Calculated properties

1. NbZr2Hf2N5 (C2, No. 5): rev-vdW-DF2 electronic density of states near the Fermi level (within about 0.4 eV) 0.351 states/eV per atom